With r2SCAN, we obtain for Mg₃As₂ (magnesium arsenide) (C2/m) a highest zone-centre vibration of the computed cell of 356.8 cm⁻¹.
Calculations on Cd₆S₃Se₂Te (Cm) with PBEsol yield a lattice constant a of 15.74 Å, a lattice constant b of 4.268 Å and a lattice constant c of 10.14 Å.
With RPBE+D3(BJ), we obtain for a two-dimensional crystal of tetradymite-type Sb₂SeTe₂ (2-layer) an electron effective mass of 0.10 m_e.
Calculations on ordered In₀.₈Ga₀.₂P₀.₆Sb₀.₄ (112̄0) (R3m) (film thickness 6.4 Å) with TPSS yield an ionization potential of 4.94 eV.